Calculated properties

Within PET-OMAD-S (machine-learned potential), trigonal Hf2Si4C3Ge3 [P3m1] is found to have a modulus of rigidity (Hill average) of 30.54 GPa, a modulus of elasticity (Hill average) of 83.77 GPa, an elastic tensor component C11 of 150.0 GPa, an elastic tensor component C12 of 76.07 GPa, an elastic tensor component C13 of 97.00 GPa and an elastic tensor component C33 of 138.2 GPa.
trigonal Co2CuAg [P3m1] was studied in EAM (force field), where its modulus of rigidity (Hill average) equals 40.42 GPa, its modulus of elasticity (Hill average) equals 110.4 GPa, its elastic tensor component C11 equals 193.0 GPa, its elastic tensor component C12 equals 119.6 GPa, its elastic tensor component C13 equals 93.45 GPa and its elastic tensor component C33 equals 233.1 GPa.
Within MACE-MPA-0 (machine-learned potential), cubic TiNbCo4 [F-43m] is found to have a modulus of rigidity (Hill average) of 67.00 GPa, a modulus of elasticity (Hill average) of 181.1 GPa, an elastic tensor component C11 of 278.5 GPa, an elastic tensor component C12 of 165.1 GPa, an elastic tensor component C44 of 74.90 GPa and a Poisson's ratio (Voigt–Reuss–Hill average) of 0.351.
Within SevenNet-l3i5 (machine-learned potential), orthorhombic TaNbP2 [Pmma] is found to have a modulus of rigidity (Hill average) of 39.80 GPa, a modulus of elasticity (Hill average) of 110.3 GPa, a Poisson's ratio (Voigt–Reuss–Hill average) of 0.385, an isotropic aggregate VP of 4.965 km s⁻¹, a shear sound speed (polycrystalline) of 2.144 km s⁻¹ and a θD from the mean sound velocity of 285.6 K.
cubic Si5Ge3 [P-43m] was studied in PBE, where its modulus of rigidity (Hill average) equals 56.23 GPa, its modulus of elasticity (Hill average) equals 136.0 GPa, its elastic tensor component C11 equals 134.6 GPa, its elastic tensor component C12 equals 49.54 GPa and its elastic tensor component C44 equals 67.78 GPa.
TaHfW2N4 [Cm] was studied in PET-MAD-S 1.6 (machine-learned potential), where its modulus of rigidity (Hill average) equals 189.1 GPa, its modulus of elasticity (Hill average) equals 467.0 GPa, its frequency of the highest optical mode at Γ in the computed cell equals 645.8 cm^-1, its energy relative to the Pmm2 ordering with 44% unlike pairs equals 0.204 meV per atom, its Poisson's ratio (Voigt–Reuss–Hill average) equals 0.234 and its isotropic aggregate VP equals 5.976 km s⁻¹.
Within MACE-MPA-0+D3(BJ) (machine-learned potential), monoclinic HfZr3O8 [Pm] is found to have a modulus of rigidity (Hill average) of 79.85 GPa, a modulus of elasticity (Hill average) of 205.8 GPa, a Poisson's ratio (Voigt–Reuss–Hill average) of 0.289, an isotropic aggregate VP of 6.362 km s⁻¹, a shear sound speed (polycrystalline) of 3.468 km s⁻¹ and a θD from the mean sound velocity of 501.7 K.
Within SevenNet-l3i5 (machine-learned potential), orthorhombic Fe3AuNi8 [Pmmm] is found to have a modulus of rigidity (Hill average) of 66.70 GPa, a modulus of elasticity (Hill average) of 179.2 GPa, a Poisson's ratio (Voigt–Reuss–Hill average) of 0.344, an isotropic aggregate VP of 5.328 km s⁻¹, a shear sound speed (polycrystalline) of 2.601 km s⁻¹ and a θD from the mean sound velocity of 383.1 K.
Within MACE-MPA-0 (machine-learned potential), tetragonal Ca2SrPBi [P4/mmm] is found to have a modulus of rigidity (Hill average) of 7.77 GPa, a modulus of elasticity (Hill average) of 21.43 GPa, an elastic tensor component C11 of 62.02 GPa, an elastic tensor component C12 of 25.70 GPa, an elastic tensor component C13 of 7.89 GPa and an elastic tensor component C33 of 61.59 GPa.
Within PBEsol, Al2AsSb [P3m1] is found to have a modulus of rigidity (Hill average) of 31.92 GPa, a modulus of elasticity (Hill average) of 81.48 GPa, an elastic tensor component C11 of 107.0 GPa, an elastic tensor component C12 of 41.23 GPa and an elastic tensor component C13 of 30.98 GPa.
Within GFN1-xTB (tight binding), orthorhombic GaAl4As5 [Imm2] is found to have a modulus of rigidity (Hill average) of 28.22 GPa, a modulus of elasticity (Hill average) of 73.90 GPa, a Poisson's ratio (Voigt–Reuss–Hill average) of 0.309, a Vickers hardness (empirical model) of 4.261 GPa, an isotropic aggregate VP of 4.967 km s⁻¹ and a shear sound speed (polycrystalline) of 2.610 km s⁻¹.
Within SevenNet-0+D3(BJ) (machine-learned potential), Ga4TeSeS2 [R3m] is found to have a modulus of rigidity (Hill average) of 11.66 GPa, a modulus of elasticity (Hill average) of 29.54 GPa, an elastic tensor component C11 of 54.52 GPa, an elastic tensor component C12 of 18.16 GPa, an elastic tensor component C13 of 8.10 GPa and an elastic tensor component C33 of 27.06 GPa.
CsCl-type LiAg was studied in SevenNet-0 (machine-learned potential), where its modulus of rigidity (Hill average) equals 5.33 GPa, its modulus of elasticity (Hill average) equals 15.31 GPa, its elastic tensor component C11 equals 41.93 GPa, its elastic tensor component C12 equals 39.52 GPa, its elastic tensor component C44 equals 12.56 GPa and its Poisson's ratio (Voigt–Reuss–Hill average) equals 0.437.
rhombohedral InScAl2N4 [R-3m] was studied in PET-OMat-S (machine-learned potential), where its modulus of rigidity (Hill average) equals 135.3 GPa, its modulus of elasticity (Hill average) equals 332.1 GPa, its elastic tensor component C11 equals 417.7 GPa, its elastic tensor component C12 equals 125.0 GPa, its elastic tensor component C13 equals 73.76 GPa and its elastic tensor component C33 equals 446.4 GPa.
Within SevenNet-l3i5 (machine-learned potential), rhombohedral Sc3AlO6 [R3] is found to have a modulus of rigidity (Hill average) of 83.79 GPa, a modulus of elasticity (Hill average) of 217.2 GPa, an elastic tensor component C11 of 319.1 GPa, an elastic tensor component C12 of 151.8 GPa, an elastic tensor component C13 of 108.0 GPa and an elastic tensor component C33 of 250.0 GPa.
Experimentally, CdTe (F-43m) has a shear modulus of 14 GPa (polycrystal, 298 K). Experimentally, CdTe (cubic, F-43m) has a Young's modulus of 36.52 GPa. hexagonal CdTe was studied in rev-vdW-DF2, where its modulus of rigidity (Hill average) equals 12.13 GPa, its modulus of elasticity (Hill average) equals 32.87 GPa, its elastic tensor component C11 equals 54.75 GPa, its elastic tensor component C12 equals 31.63 GPa and its elastic tensor component C13 equals 25.20 GPa.